compound, system, functional, remark, min E_seg vs. interstitial solute in bulk Cu (E_seg < 0: segregation favored) [eV]
O at the coincidence interface of Cu(111) with two sheets of 2H-MoS2, "interfacial solute density of one atom per 1.04 nm², 19:12 surface cells in coincidence at 6.6°, MoS2 side strained by -0.2% and -0.2%", r2SCAN+rVV10, "not checked against measurements; an idealized interface, with no sites tried inside the MoS2", -0.90